According to B2GP-PLYP-D3(BJ)//ωB97X-D3(BJ), the gas-phase dissociative electron attachment e⁻ + Sn(OH)(dmap) → Sn(dmap)⁻ (rearranged) + OH (dmap: 1-dimethylamino-2-propoxo) (remark: not checked against measurements) has a thermodynamic threshold energy at 0 K of 3.95 eV.

According to harmonic transition-state theory on optB88-vdW//rev-vdW-DF2, SiClF2* dissociation to SiClF* + F* on the CoSi(100) surface exposing both Co and Si (remark: the same calculation in rev-vdW-DF2 missed its lab check on barriers; no saddle was found on the path) has a log10 of the forward rate coefficient in s⁻¹ at 200 °C of 6.0, a log10 of the forward rate coefficient in s⁻¹ at 300 °C of 7.3 and a log10 of the forward rate coefficient in s⁻¹ at 400 °C of 8.3.